B3LYP-D4/C-PCM gives the intermediate in the aqueous oxidation of the Ge-Si bond of GeH2(SiH3)-SiH3 (a cluster model of SiGe) by HO2⁻ (1 further explicit water, etchant at 1 mol/L, multistep oxidation; at this point: with the bond whole) a Ge-Si distance (bond to the leaving group) of 2.579 Å. RPBE//r²SCAN+rVV10 predicts that the etch step HCl(g) → Cl (on 1 Al and 2 Ni) + H (on 1 Al and 1 Ni) (HCl breaking its H-Cl bond) on bare NiAl(110) (0.92 nm² cell) (remark: not checked against measurements) has an adsorption energy before reaction (negative if bound) of 0.00 eV and a reaction energy (from the separated reactants to the product) of -0.52 eV. HSE06 on r²SCAN+rVV10 geometries gives the 180° domain wall on (21-30) in wurtzite LiI (an IDB* with a kink every 2½ cells, whose step moves those kinks) (remark: not checked against measurements; small changes of the gap are unreliable) a theoretical band gap (of a single domain, on the supercell's k-mesh) of 5.41 eV, a theoretical band gap (with the walls, on the supercell's k-mesh) of 5.38 eV, a valence band edge relative to a single domain's of 0.04 eV and a conduction band edge relative to a single domain's of 0.01 eV. rev-vdW-DF2 predicts that the dissociation of adsorbed CH3CH2CH2CH2 into adsorbed CH3CH2CH2CH and H on Ni/Si-terminated NiSi(010) (b < a < c setting) (remark: this method missed its lab check) has an activation barrier from the adsorbed reactant of 1.41 eV. rev-vdW-DF2 predicts that an ordered monolayer of the carboxylic acid C12H24O2 (R-COOH → RCOO* + ½ H2, R = undecyl) on Ru(0001) (clean surface) (3.97 molecules per nm², 1 per cell) (remark: this kind of calculation missed its lab check) has a monolayer thickness (from the uncoated surface's top atom to the molecules', not counting H) of 12.8 Å. LDA predicts that ZrO2 (polar orthorhombic, Pca2_1) co-doped with Y on 6.25% and Ge on 3.12% of cation sites, with charge-compensating vacancies on 1.56% of the O sublattice (stress-free, one quasi-random Zr29Y2GeO63 cell, uniform polarization reversal through the tetragonal structure) (remark: the same calculation in r2SCAN+rVV10 missed its lab check; real films switch at far lower fields) has an intrinsic coercive field from the path's steepest slope (forward) of 11.9 MV/cm and an intrinsic coercive field from the path's steepest slope (backward) of 9.6 MV/cm. r²SCAN + T-matrix and Boltzmann transport predicts that interstitial Ni in BN (F-43m) (neutral, 1e20 defects/cm³, 300 K, relaxation-time approximation) (remark: this method missed its lab check; rough, as a distortion around the defect is nearly unstable) has a phonon frequency (below which 50% of the heat is carried) of 13 THz and a phonon mean free path (below which 50% of the heat is carried) of 45 nm. r²SCAN+rVV10//rev-vdW-DF2 gives F(ads) as an atomic adsorbate on Si-terminated NiSi2(111) (remark: the same calculation in rev-vdW-DF2 missed its lab check) an adsorption energy (negative if bound) of -5.35 eV and a formation energy (against HF(g) and H2(g)) of -1.67 eV.